formula  symmetry  theory  V/N [Å^3/atom]
monoclinic Fe$_2$Co$_3$Pd$_2$  C2/m  DFT (PBEsol)  12.0